The (101̄) facet of Sc₂NiAs in P2₁/m (nonmagnetic calculation) was studied in DFT-PBEsol, where its workfunction equals 3.09 eV.
Within derived from displacements and Berry phases for the dielectric response (r2SCAN+U), RbNa₂CrO₄ in P2₁/m is found to have an average polar-mode frequency ⟨ω⟩ of 77 cm⁻¹.
YFe₅B₂ in Immm was studied in DFT-r2SCAN, where its ⟨ε2^inter⟩ (λ = 800–2500 nm) equals 36.7, its volume-normalized absorption cross-section of a small spherical particle in water, averaged over λ = 700–1350 nm equals 4.7 μm² per μm³ and its volume-normalized absorption cross-section of a small spherical particle in water, averaged over λ = 400–700 nm equals 13.9 μm² per μm³.
Cu₂ZnSiTeS₃ in Cm was studied in AMSET (on r2SCAN's bands), where its electron drift mobility in the photodiode equals 307.3 cm²/(V s) and its μp in the photodiode equals 33.8 cm²/(V s).
Ba₈HgN₄ in R3̄m was studied in r2SCAN+rVV10, where its formation enthalpy equals -0.61 eV/atom.
The (100) surface of Cs2SnTe5 in I4/mcm was studied in r2SCAN+rVV10, where its IP equals 4.73 eV.
Within a thermal average over PBEsol's bands (fitted to HSE06's, with spin-orbit coupling), LiCd2InSe4 in Cm is found to have a hole transport effective mass m*σ from HSE06 bands of 0.941 m_0.
Within r2SCAN+rVV10, Li₂CdSnSe₄ in Pmn2₁ is found to have a formation enthalpy of -0.91 eV/atom.
ScZrRhSi₂ in C2/m was studied in DFT-r2SCAN, where its V/N equals 16.8 Å^3/atom.
Within DD-RSH-CAM with spin-orbit coupling, wurtzite-derived Mg2SbN3 in Cmc21 is found to have a theoretical DD-RSH-CAM minimum direct gap minus fundamental gap of 0.00 eV.
The (100) surface of Sc5Ge2 in C2/c was studied in DFT-r2SCAN, where its surface energy γ equals 1.37 J/m².
YNi4Zn8 in I4/mmm was studied in DFT-r2SCAN, where its compression modulus equals 126 GPa.
Within DFT-r2SCAN, V₆Mo₅Rh in Immm is found to have a D_calc of 8.70 g/cm³, a formation energy ΔEcp relative to the most competing phases of -4 meV per atom, a cohesive energy of the solid of 5.35 eV/atom and a DOS at the Fermi level of 0.54 per eV per atom.
chalcopyrite copper gallium telluride in I4̄2d (temperature: 300) was studied in Boltzmann equation in r2SCAN, where its r²SCAN-calculated mean κph at 300 K equals 11.8 W m-1 K-1, its lattice thermal conductivity along the least conductive direction at 300 K (BTE, r2SCAN) equals 11.81 W m-1 K-1, its lattice thermal conductivity anisotropy ratio κ_max/κ_min at 300 K (BTE, r2SCAN) equals 1.01, its mean relative spectral width of the phonon modes at 300 K from Boltzmann transport theory at the r²SCAN level equals 1.00 % and its relative coherence contribution to the lattice thermal conductivity at 300 K (BTE, r2SCAN) equals 1.27 %. Experimentally, it has a thermal conductivity of 0.064 W/(cm K) (chalcopyrite).
Within DFT-r2SCAN, the (101̄2) facet of Nb₄AlC₃ MAX phase is found to have a surface energy γ of 2.34 J/m².
The (211) surface of Cs2HgAsBr6 in Fm-3m was studied in r2SCAN+rVV10, where its surface energy γ equals 0.18 J/m².
ZrTi₃As₂ in I4mm was studied in r2SCAN+rVV10, where its V/N equals 16.7 Å^3/atom.
CaAg10Zn2 in Fmmm was studied in DFT-r2SCAN, where its compression modulus equals 89 GPa.
MgZn₇O₈ in P3m1 was studied in DFT-HSE06, where its lattice thermal conductivity along the a axis at 300 K from the Boltzmann transport equation with HSE06 equals 33.08 W m-1 K-1, its κ_lat along the b axis at 300 K from the phonon Boltzmann equation in HSE06 equals 33.08 W m-1 K-1, its κL along c at 300 K (HSE06, phonon BTE) equals 37.05 W m-1 K-1, its phonon mean-free-path at a normalised accumulated thermal conductivity of 0.5 at 300 K (Peierls–Boltzmann equation, HSE06) equals 205.0 nm, its isotopically pure mean κL at 300 K (HSE06, BTE) equals 37.09 W m-1 K-1 and its fractional four-phonon scattering rate Γ4/Γ_tot of heat-carrying phonons at 300 K from the HSE06 Boltzmann transport equation (BTE) equals 9.0 %.
MnVO₄ in Cmcm was studied in DFT-r2SCAN, where its site magnetic moment (max.) equals 3.25 μ_B, its volume magnetization μ0M equals 0.00 T and its energy advantage of parallel spin alignment over the best alternative arrangement equals -65 meV per magnetic atom.
NiPd₄Al in Cmmm was studied in DFT-r2SCAN, where its site magnetic moment (max.) equals 0.89 μ_B, its volume magnetization μ0M equals 0.00 T, its magnitude of the spin polarization at the Fermi level equals 0.00 % and its energy advantage of parallel spin alignment over the best alternative arrangement equals -11 meV per magnetic atom.
LaY₃Mn₄Si₄ in P4mm was studied in DFT-r2SCAN, where its site magnetic moment (max.) equals 3.61 μ_B, its volume magnetization μ0M equals 0.00 T, its magnitude of the spin polarization at the Fermi level equals 0.00 % and its energy advantage of parallel spin alignment over the best alternative arrangement equals -188 meV per magnetic atom.
SrPtSi in P2₁3 was studied in DFT-r2SCAN, where its formation enthalpy equals -1.10 eV/atom.
Within r2SCAN+rVV10, Sc₃InS₆ in C2/c is found to have a V/N of 21.6 Å^3/atom.